DFT results

When HgCuO2 [#14] is calculated with r2SCAN, the volume is 13.1 Å³/atom. We ran r2SCAN+rVV10 on CuCF6 [#4] and found that its volume is 13.1 Å³/atom.